We ran r²SCAN+rVV10 on AuAg4Sn (space group C2/m) and found that its density of states within about 0.2 eV of the Fermi level is 0.259 states/eV per atom.
When HfSn2GeO8 (space group Imm2) is calculated with r2SCAN meta-GGA, the mean electron mass is 0.28 electron masses.
We ran PET-OMAD-S (machine-learned potential) on In6GaAlP8 (space group R3m) and found that its bulk modulus is 69 GPa.
We ran DFT-LDA on Tl2HgSiSe4 (space group I-42m) (at 2 GPa) and found that its volume is 24 Å³ per atom.
When Cd4SnS5 (space group I4/mmm) is calculated with DFT (PBEsol), the volume is 20 Å³ per atom.
When Cs2Li3H5 (space group C2/m) is calculated with r2SCAN meta-GGA, the computed band gap is 3.3 eV.
When La2PdZnAs2O2 (space group P-4m2) is calculated with rev-vdW-DF2, the density of states within about 0.2 eV of the Fermi level is 0.449 states/eV per atom.
We ran r2SCAN meta-GGA on Ti3In (space group I4/mmm) (+1% uniaxial strain along [001]) and found that its volume is 18 Å³ per atom.
When ScAgO2 (space group P63/mmc) (+1% biaxial strain in the (0001) plane) is calculated with PET-OMAD-S (machine-learned potential), the volume is 14 Å³ per atom.
When Y3PBi2 (space group P-3m1) is calculated with HSE06 hybrid DFT (remark: without LO-TO splitting), the top optical phonon is 254 cm⁻¹.
We ran DFT (PBEsol) on CsInBr3 (space group Fm-3m) and found that its energy of formation is -1.4 eV per atom.
When LaPdZnGe2 (space group I-4m2) is calculated with BEEF-vdW, the bulk modulus is 85 GPa.
When Au9InSb2 (space group P-3m1) is calculated with HSE06 hybrid DFT, the volume is 19 Å³ per atom.
We ran r2SCAN meta-GGA on WPd2 (space group Immm) (+3% biaxial strain in the (001) plane) and found that its volume is 15 Å³ per atom.
We ran r²SCAN+D3(BJ)+SOC on BaSrGa2Al2 (space group P4mm) and found that its density of states within about 0.4 eV of the Fermi level is 0.285 states/eV per atom.
When SnSi3 (space group R3m) is calculated with PET-OMAD-S (machine-learned potential), the lowest optical phonon at the zone centre (negative if imaginary) is 40.34 cm⁻¹.